DFT results

| formula | symmetry | method | result |
|---|---|---|---|
| monoclinic NaPaGeO5 | C2/c | DFT (r2SCAN) | EFG tensor eigenvalue Vzz for Na 1.43 ×10²¹ V/m²; ηQ(Na) 0.89; absolute value of the nuclear quadrupole coupling constant of sodium 3.60 MHz; maximum sodium nuclear quadrupole resonance (NQR) frequency 2.02 MHz; EFG tensor eigenvalue Vzz for Pa -15.6 ×10²¹ V/m²; ηQ(Pa) 0.41 |
| monoclinic Cs2Ce2NpS6 | C2/m | r²SCAN+rVV10 | EFG tensor eigenvalue Vzz for Cs -11.6 ×10²¹ V/m²; ηQ(Cs) 0.10; absolute value of the nuclear quadrupole coupling constant of cesium 0.964 MHz; maximum cesium nuclear quadrupole resonance (NQR) frequency 0.206 MHz |
| tetragonal CoNi6Pd | P4/mmm | DFT (r2SCAN) | EFG tensor eigenvalue Vzz for Co 3.45 ×10²¹ V/m²; ηQ(Co) 0.00; absolute value of the nuclear quadrupole coupling constant of cobalt 35.0 MHz; maximum cobalt nuclear quadrupole resonance (NQR) frequency 7.51 MHz; EFG tensor eigenvalue Vzz for Pd -0.67 ×10²¹ V/m²; ηQ(Pd) 0.00 |
| La5Pb3I | P63/mcm | DFT (r2SCAN) | EFG tensor eigenvalue Vzz for Pb 18.2 ×10²¹ V/m²; ηQ(Pb) 0.07; EFG tensor eigenvalue Vzz for I -6.64 ×10²¹ V/m²; ηQ(I) 0.00; absolute value of the nuclear quadrupole coupling constant of iodine 110 MHz; maximum iodine nuclear quadrupole resonance (NQR) frequency 33.1 MHz |